{"formula": "SiO2 on Si3N4", "case": "Si atom (bonded to 3 N at 1.75 to 1.79 Å and 1 Si at 2.43 Å; 1.5 Å from the defect's centre; 0.5 Å into the amorphous Si3N4 from the interface) at an O vacancy (charge 0; 0.3 Å into the amorphous Si3N4 from the interface) in a stack", "xc": "HSE06 ΔSCF", "remark": "atoms' shifts narrowly missed their lab check; one small model of the interface; the frozen core made Si's shifts 12% too large in test molecules", "core-level Si 2p binding-energy shift (relative to the mean line inside the amorphous Si3N4 without the defect) [eV]": 0.04}
{"formula": "HfO2/SiO2 on Si(001) (model 2)", "case": "Si atom (bonded to 1 F at 1.59 Å, 1 O at 1.63 Å and 2 Si at 2.32 to 2.33 Å; bonded to the added F; 0.6 Å into the Si from the Si/SiO2 interface at the channel's lower face) at a Si dangling bond (backed by two Si and one O) with added F (charge 0; at the Si/SiO2 interface at the channel's lower face) in a stack", "xc": "PBEsol ΔSCF on HSE06 geometries", "remark": "atoms' shifts narrowly missed their lab check; one small model of the interface; the frozen core made Si's shifts 12% too large in test molecules", "core-level Si 2p binding-energy shift (relative to the same atom without the defect) [eV]": 0.76, "initial-state part of the Si 2p shift (relative to the same atom without the defect) [eV]": 0.61, "final-state (screening) part of the Si 2p shift (relative to the same atom without the defect) [eV]": 0.15}
{"formula": "coherent Si₀.₅Ge₀.₅/Si(001) heterostructure with Si₀.₅Ge₀.₅ strained to the substrate", "case": "Si atom (bonded to 4 Si at 2.34 to 2.43 Å; 2.3 Å from the defect's centre; 2.0 Å into the Si from the interface) at a Si vacancy (charge -1; spin moment 1 μB; 3.4 Å into the Si from the interface) in a stack", "xc": "PBEsol ΔSCF on HSE06 geometries", "remark": "atoms' shifts narrowly missed their lab check; one small model of the interface; the mean of any spin-split line; atoms move off their sites; the frozen core made Si's shifts 12% too large in test molecules", "core-level Si 2p binding-energy shift (relative to the same atom without the defect) [eV]": -0.34}
{"formula": "monoclinic HfO2(001) on amorphous SiO2", "case": "Si atom (bonded to 1 H at 1.46 Å and 3 O at 1.60 to 1.64 Å; bonded to the added H; 1.8 Å into the amorphous SiO2 from the interface) at interstitial H (charge -1; 3.1 Å into the amorphous SiO2 from the interface) in a stack", "xc": "HSE06 ΔSCF", "remark": "atoms' shifts narrowly missed their lab check; one small model of the interface; the frozen core made Si's shifts 12% too large in test molecules", "core-level Si 2p binding-energy shift (relative to the same atom without the defect) [eV]": -0.45}
{"formula": "SiO2 on Si(001)", "case": "Si atom (bonded to 3 O at 1.60 to 1.62 Å and 1 Br at 2.20 Å; bonded to the added Br; 3.2 Å into the amorphous SiO2 from the interface) at a Si dangling bond (backed by three O) with added Br (charge 0; 2.9 Å into the amorphous SiO2 from the interface) in a stack", "xc": "PBEsol ΔSCF on HSE06 geometries", "remark": "atoms' shifts narrowly missed their lab check; one small model of the interface; the frozen core made Si's shifts 12% too large in test molecules; includes this model's interface dipole", "core-level Si 2p binding-energy shift (relative to the mean line inside the Si without the defect) [eV]": 3.76, "initial-state part of the Si 2p shift (relative to the mean line inside the Si without the defect) [eV]": 1.88, "final-state (screening) part of the Si 2p shift (relative to the mean line inside the Si without the defect) [eV]": 1.88}
{"formula": "nitrided SiO2 on 4H-SiC(11-20)", "case": "Si atom (bonded to 4 C at 1.88 to 1.90 Å; 4.2 Å from the defect's centre; 6.8 Å into the 4H-SiC from the other interface) at interstitial H (charge +1; 7.3 Å into the 4H-SiC from the interface) in a stack", "xc": "r2SCAN ΔSCF on HSE06 geometries", "remark": "atoms' shifts narrowly missed their lab check; one small model of the interface; the frozen core made Si's shifts 12% too large in test molecules", "core-level Si 2p binding-energy shift (relative to the mean line inside the 4H-SiC without the defect) [eV]": 0.40}
{"formula": "amorphous SiO2 on amorphous InGaZnO4", "case": "Si atom (bonded to 4 O at 1.59 to 1.65 Å; 2.5 Å from the defect's centre; 2.6 Å into the amorphous SiO2 from the interface) at interstitial O (charge 0; 1.6 Å into the amorphous SiO2 from the interface) in a stack", "xc": "HSE06 ΔSCF", "remark": "atoms' shifts narrowly missed their lab check; one small model of the interface; the frozen core made Si's shifts 12% too large in test molecules", "core-level Si 2p binding-energy shift (relative to the mean line inside the amorphous SiO2 without the defect) [eV]": 0.17}
{"formula": "orthorhombic Hf0.5Zr0.5O2(100) on amorphous SiO2", "case": "Si atom (bonded to 4 O at 1.58 to 1.69 Å; 2.7 Å from the defect's centre; 1.0 Å into the amorphous SiO2 from the interface) at an O vacancy with added H (charge +1; 0.4 Å into the orthorhombic Hf0.5Zr0.5O2 from the interface) in a stack", "xc": "HSE06 ΔSCF", "remark": "atoms' shifts narrowly missed their lab check; one small model of the interface; the alloy is an ordered stand-in; includes a wider rearrangement of the stack; the frozen core made Si's shifts 12% too large in test molecules", "core-level Si 2p binding-energy shift (relative to the same atom without the defect) [eV]": 0.57}
{"formula": "HfO₂/SiO₂ gate stack on Si₀.₇₅Ge₀.₂₅(001) biaxially strained to Si", "case": "Si atom (bonded to 3 Si at 2.37 to 2.38 Å; 2.1 Å from the defect's centre; 7.4 Å into the Si0.75Ge0.25 from the Si0.75Ge0.25/SiO2 interface at the channel's lower face) at a Si vacancy (charge -2; 7.3 Å into the Si0.75Ge0.25 from the Si0.75Ge0.25/SiO2 interface at the channel's upper face) in a stack", "xc": "r2SCAN ΔSCF on HSE06 geometries", "remark": "atoms' shifts narrowly missed their lab check; one small model of the interface; the alloy is an ordered stand-in; an unsure alignment; the frozen core made Si's shifts 12% too large in test molecules; not converged with the cell's size", "core-level Si 2p binding-energy shift (relative to the mean line inside the Si0.75Ge0.25 without the defect) [eV]": -1.31}
{"formula": "Si₄O₅N₂ layer on the (001) surface of silicon", "case": "Si atom (bonded to 3 O at 1.59 to 1.62 Å and 1 N at 1.70 Å; bonded to the added O; 1.1 Å into the amorphous Si4O5N2 from the interface) at interstitial O (charge 0; 0.5 Å into the Si from the interface) in a stack", "xc": "PBEsol ΔSCF on HSE06 geometries", "remark": "atoms' shifts narrowly missed their lab check; one small model of the interface; the frozen core made Si's shifts 12% too large in test molecules; includes this model's interface dipole", "core-level Si 2p binding-energy shift (relative to the mean line inside the Si without the defect) [eV]": 2.50, "initial-state part of the Si 2p shift (relative to the mean line inside the Si without the defect) [eV]": 0.75, "final-state (screening) part of the Si 2p shift (relative to the mean line inside the Si without the defect) [eV]": 1.75}
{"formula": "SiO2 on Si0.75Ge0.25(110) strained to Si", "case": "Si atom (bonded to 1 F at 1.61 Å, 2 Si at 2.34 to 2.35 Å and 1 Ge at 2.35 Å; bonded to the added F; 0.9 Å into the Si0.75Ge0.25 from the interface) at a Si dangling bond (backed by two Si and one Ge) with added F (charge 0; 0.3 Å into the Si0.75Ge0.25 from the interface) in a stack", "xc": "PBEsol ΔSCF on HSE06 geometries", "remark": "atoms' shifts narrowly missed their lab check; one small model of the interface; the frozen core made Si's shifts 12% too large in test molecules", "core-level Si 2p binding-energy shift (relative to the mean line inside the Si0.75Ge0.25 without the defect) [eV]": 0.67, "initial-state part of the Si 2p shift (relative to the mean line inside the Si0.75Ge0.25 without the defect) [eV]": 0.27, "final-state (screening) part of the Si 2p shift (relative to the mean line inside the Si0.75Ge0.25 without the defect) [eV]": 0.40}